DFT results

| compound | space group | theory | remark | result |
|---|---|---|---|---|
| ZrAuGe2 | P4/nmm | rev-vdW-DF2 | - | electronic density of states near the Fermi level (within about 0.2 eV) 0.454 states/eV per atom |
| Ba4AsBr5 | Immm | DD-r2SCANH | - | computed Eg 3.23 eV |
| Cs2PtH4 | I4/mmm | PET-MAD-S 1.6 (machine-learned potential) | - | elastic constant C11 13.15 GPa; elastic constant C12 13.68 GPa; elastic constant C13 10.49 GPa; elastic constant C33 27.98 GPa; elastic constant C44 6.59 GPa |
| CaPtAl2 | R3m | PBEsol | - | electronic density of states near the Fermi level (within about 0.2 eV) 0.409 states/eV per atom; mean magnitude of the group velocity on the Fermi surface 6.917 10⁵ m/s; Hill-averaged shear modulus GH 42.97 GPa; isotropic Young's modulus in the Voigt–Reuss–Hill (VRH) scheme 107.0 GPa; elastic constant C11 178.3 GPa; elastic constant C12 68.20 GPa |
| ordered AuInTe0.5Se1.5 | C2 | SCAN+rVV10 | - | computed Eg 0.87 eV |
| SrMgO2 | P4/nmm | r2SCAN+rVV10 | doubtful | direction-averaged hole mass mh (harmonic mean) 1.501 m_e |
| cadmium metastannate (CdSnO3) | P21/m | MACE-MPA-0 (machine-learned potential) | without LO-TO splitting | highest Γ-point phonon frequency 623 cm^-1 |
| ZrNb2Mo | P4/mmm | PBEsol | - | ΘD (elastic) 311.8 K |